{"compound": "amorphous InGaZnO4 generated with a cooling rate of 3 K/ps", "system": "O atom (bonded to 3 In and 1 Zn; 3.53 Å from the defect) at an O vacancy holding two H (charge +2; as one H on metal and a hydroxyl; the missing O was bonded to 2 In and 1 Zn; nearest metals In at 2.1 Å, Zn at 2.1 Å, In at 2.2 Å, Ga at 2.9 Å and Zn at 3.4 Å)", "method": "HSE06 on r2SCAN geometries", "remark": "such values missed their lab check; a learned potential made the glass", "nuclear quadrupole coupling constant C_Q of ¹⁷O [MHz]": -2.81}